First-principles data

At the HSE06 + SOC level, Sb2SeS2 in C2/m shows an undoped Seebeck coefficient at 600 K of -278 μV K⁻¹. At the HSE06 + SOC level, Zn5TeSe4 in I-4m2 shows a Seebeck coefficient S_a of the undoped material at 900 K of -585 μV K⁻¹ and a thermoelectric power of the undoped crystal parallel to the c axis at 900 K of -1076 μV K⁻¹. According to HSE06 + SOC, SrYAgTe2S in Cmcm has a Seebeck coefficient S_a of the undoped material at 600 K of 24 μV K⁻¹, a thermopower S (undoped, b direction, 600 K) of 234 μV K⁻¹ and a thermoelectric power of the undoped crystal parallel to the c axis at 600 K of -747 μV K⁻¹. At the HSE06 + SOC level, Sr3SbN in P63/mmc shows an undoped Seebeck coefficient at 900 K of 62 μV K⁻¹. According to r2SCAN + SOC, BiAsTe3 in P21/m (remark: The undoped crystal's own electrons and holes change the coefficient by 10 μV/K or more up to 10¹⁸ per cm³ at 300 K, up to 10²⁰ at 600 K and up to 10²⁰ at 900 K, and the second set's often at heavier doping and lower temperature too. Those values, of which some even have their sign reversed, hang on the gap, and on giving electrons and holes the same relaxation time. r2SCAN usually makes a gap too narrow. HSE06 gives these bands a gap of 0.40 eV) has an intrinsic Seebeck coefficient along the second most conductive axis at 300 K of 27 μV K⁻¹ and an intrinsic Seebeck coefficient along the second most conductive axis at 900 K of -45 μV K⁻¹. At the HSE06 + SOC level, Zr2SeS3 in C2/m shows an intrinsic thermopower along the most conductive direction at 600 K of 19 μV K⁻¹. According to HSE06 + SOC, NaNbS2 in P63/mmc has a Seebeck coefficient S_a of the undoped material at 600 K of 1 μV K⁻¹. According to r2SCAN + SOC, AgScSnS4 in Imma (remark: The undoped crystal's own electrons and holes change the coefficient by 10 μV/K or more up to 10¹⁹ per cm³ at 600 K and up to 10²⁰ at 900 K, and the second set's often at heavier doping and lower temperature too. Those values, of which some even have their sign reversed, hang on the gap, and on giving electrons and holes the same relaxation time. r2SCAN usually makes a gap too narrow. HSE06 gives these bands a gap of 0.92 eV) has a thermopower S (undoped, b direction, 300 K) of 17 μV K⁻¹. At the HSE06 + SOC level, SrP3 in C2/m shows an intrinsic thermopower along the most conductive direction at 600 K of -5 μV K⁻¹ and an intrinsic thermopower along the most conductive direction at 900 K of 7 μV K⁻¹. According to r2SCAN + SOC, K2Cu2GeS4 in P2/c has a 900 K undoped thermopower along the axis of third-highest σ of -265 μV K⁻¹. According to r2SCAN + SOC, W2MoS6 in P3m1 (remark: The undoped crystal's own electrons and holes change the coefficient by 10 μV/K or more up to 10¹⁸ per cm³ at 900 K, and the second set's often at heavier doping and lower temperature too. Those values hang on the gap, and on giving electrons and holes the same relaxation time. r2SCAN usually makes a gap too narrow. HSE06 gives these bands a gap of 1.35 eV) has a thermoelectric power of the undoped crystal parallel to the c axis at 600 K of 348 μV K⁻¹. At the HSE06 + SOC level, Sr3Te2S in P-3m1 shows a Seebeck coefficient S_a of the undoped material at 900 K of -284 μV K⁻¹ and a thermoelectric power of the undoped crystal parallel to the c axis at 900 K of -1040 μV K⁻¹. At the r2SCAN + SOC level, SrSnS2 in Cm (remark: The undoped crystal's own electrons and holes change the coefficient by 10 μV/K or more up to 10¹⁸ per cm³ at 900 K, and the second set's often at heavier doping and lower temperature too. Those values hang on the gap, and on giving electrons and holes the same relaxation time. r2SCAN usually makes a gap too narrow. HSE06 gives these bands a gap of 0.82 eV) shows an undoped Seebeck coefficient at 300 K of 22 μV K⁻¹. According to HSE06 + SOC, CaBi2Te4 in R-3m has a thermoelectric power of the undoped crystal parallel to the c axis at 900 K of 18 μV K⁻¹. According to r2SCAN + SOC, KSe3 in C2 (remark: The undoped crystal's own electrons and holes change the coefficient by 10 μV/K or more up to 10¹⁸ per cm³ at 600 K and up to 10¹⁹ at 900 K, and the second set's often at heavier doping and lower temperature too. Those values, of which some even have their sign reversed, hang on the gap, and on giving electrons and holes the same relaxation time. r2SCAN usually makes a gap too narrow. HSE06 gives these bands a gap of 1.12 eV) has an intrinsic thermopower along the most conductive direction at 300 K of -357 μV K⁻¹. According to HSE06 + SOC, ScTaIr2Sb2 in Pmn21 has an undoped Seebeck coefficient at 600 K of 2 μV K⁻¹. At the HSE06 + SOC level, Zn4InAs3 in R-3m shows a Seebeck coefficient S_a of the undoped material at 300 K of -8 μV K⁻¹. At the HSE06 + SOC level, WMoSe4 in P-6m2 shows a Seebeck coefficient S_a of the undoped material at 600 K of 19 μV K⁻¹. According to HSE06 + SOC, NiPd3S4 in P42/m has a Seebeck coefficient S_a of the undoped material at 600 K of -425 μV K⁻¹, a Seebeck coefficient S_a of the undoped material at 900 K of -405 μV K⁻¹, a thermoelectric power of the undoped crystal parallel to the c axis at 600 K of 269 μV K⁻¹ and a thermoelectric power of the undoped crystal parallel to the c axis at 900 K of -61 μV K⁻¹. At the r2SCAN + SOC level, SrIrIn4 in Pmma (remark: The undoped crystal's own electrons and holes change the coefficient by 10 μV/K or more up to 10²¹ per cm³ at 300 K, up to 10²¹ at 600 K and up to 10²¹ at 900 K, and the second set's often at heavier doping and lower temperature too. Those values hang on the overlap, and on giving electrons and holes the same relaxation time) shows a thermoelectric power of the undoped crystal parallel to the c axis at 300 K of 1 μV K⁻¹ and a thermoelectric power of the undoped crystal parallel to the c axis at 600 K of 1 μV K⁻¹. According to HSE06 + SOC, ScSbTe3 in Pnma has a thermoelectric power of the undoped crystal parallel to the c axis at 600 K of -125 μV K⁻¹. According to r2SCAN + SOC, BaSn2O3 in C2/c has an intrinsic Seebeck coefficient along the second most conductive axis at 600 K of -898 μV K⁻¹. According to HSE06 + SOC, MgAl2Se4 in R-3m has an undoped Seebeck coefficient at 900 K of -903 μV K⁻¹. At the r2SCAN + SOC level, NbSiSb in P4/nmm (remark: The undoped crystal's own electrons and holes change the coefficient by 10 μV/K or more up to 10²¹ per cm³ at 300 K, up to 10²¹ at 600 K and up to 10²¹ at 900 K, and the second set's often at heavier doping and lower temperature too. Those values, of which some even have their sign reversed, hang on the overlap, and on giving electrons and holes the same relaxation time. HSE06 gives these bands no gap) shows a thermoelectric power of the undoped crystal parallel to the c axis at 300 K of -5 μV K⁻¹. According to r2SCAN + SOC, Sr2VN3 in C2/c has an intrinsic Seebeck coefficient along the second most conductive axis at 900 K of 134 μV K⁻¹. According to r2SCAN + SOC, Hf2CuGe4 in Cmcm (remark: The undoped crystal's own electrons and holes change the coefficient by 10 μV/K or more up to 10²¹ per cm³ at 300 K, up to 10²¹ at 600 K and up to 10²¹ at 900 K, and the second set's often at heavier doping and lower temperature too. Those values hang on the overlap, and on giving electrons and holes the same relaxation time) has a thermopower S (undoped, b direction, 300 K) of 3 μV K⁻¹, a thermopower S (undoped, b direction, 600 K) of 7 μV K⁻¹ and a thermopower S (undoped, b direction, 900 K) of 16 μV K⁻¹. At the HSE06 + SOC level, TaPtS5 in Cmcm shows an undoped Seebeck coefficient at 900 K of 3 μV K⁻¹. At the r2SCAN + SOC level, La3BiO3 in C2/m (remark: The undoped crystal's own electrons and holes change the coefficient by 10 μV/K or more up to 10¹⁸ per cm³ at 600 K and up to 10¹⁹ at 900 K, and the second set's often at heavier doping and lower temperature too. Those values hang on the gap, and on giving electrons and holes the same relaxation time. r2SCAN usually makes a gap too narrow) shows an intrinsic thermopower along the most conductive direction at 300 K of 1178 μV K⁻¹ and an intrinsic Seebeck coefficient along the second most conductive axis at 300 K of -632 μV K⁻¹. According to r2SCAN + SOC, Ru4Al3B2 in P4/mmm (remark: The undoped crystal's own electrons and holes change the coefficient by 10 μV/K or more up to 10²¹ per cm³ at 300 K, up to 10²¹ at 600 K and up to 10²¹ at 900 K, and the second set's often at heavier doping and lower temperature too. Those values hang on the overlap, and on giving electrons and holes the same relaxation time. r2SCAN can close a real gap. HSE06 gives these bands no gap) has an undoped Seebeck coefficient at 300 K of 1 μV K⁻¹, an undoped Seebeck coefficient at 600 K of 4 μV K⁻¹ and an undoped Seebeck coefficient at 900 K of 8 μV K⁻¹. At the HSE06 + SOC level, Ca2Ga2Se2S3 in P-3m1 shows an undoped Seebeck coefficient at 900 K of -806 μV K⁻¹. At the r2SCAN + SOC level, MgSn2O3 in Pnma shows a thermoelectric power of the undoped crystal parallel to the c axis at 600 K of -145 μV K⁻¹. According to r2SCAN + SOC, Bi3AsSe3 in P21/m (remark: The undoped crystal's own electrons and holes change the coefficient by 10 μV/K or more up to 10¹⁹ per cm³ at 300 K, up to 10²⁰ at 600 K and up to 10²⁰ at 900 K, and the second set's often at heavier doping and lower temperature too. Those values, of which some even have their sign reversed, hang on the gap, and on giving electrons and holes the same relaxation time. r2SCAN usually makes a gap too narrow. HSE06 gives these bands a gap of 0.04 eV) has an intrinsic thermopower along the most conductive direction at 600 K of -6 μV K⁻¹ and an intrinsic thermopower along the most conductive direction at 900 K of -46 μV K⁻¹.